{"compound": "bare NiSi(010), in the setting Pnma, whose b is the shortest axis", "system": "surface Ni atom (bonded to 6 Si, and to W of the adsorbate; 1.3 Å below the adsorbate-free surface's top heavy atom) beside intact adsorbed WCl5, coverage 0.89 per nm²", "method": "r²SCAN ΔSCF on r²SCAN+rVV10 geometries", "remark": "its lab check passed, but had no case like this; the thin slab distorts; the surface is metastable, as it has a lower form; at best metastable, as a reacted form is lower", "XPS chemical shift of Ni 2p3/2 from the substrate component [eV]": -0.40, "Ni 2p3/2 XPS shift due to initial-state effects, measured from the substrate's own peak [eV]": -0.30, "core-hole screening contribution to the Ni 2p3/2 BE shift relative to the substrate signal [eV]": -0.10}